| Formula | System | Theory | Remark | Hirshfeld charge of the O atom (in the top atomic layer, without that site's H) [e] |
|---|---|---|---|---|
| hydrogen-terminated 4H-SiC(000-1) surface | neutral O atom on C's site, lateral cell size 0.98 nm² | r2SCAN+rVV10 | a state is metallic, and so sensitive to the k-mesh | -0.22 |